Compound  Symmetry  Case  Theory  Energy of substitution [eV]
TaNbAsP  Pc  Mo substituting for Nb, 1 in 8  PBE  0.96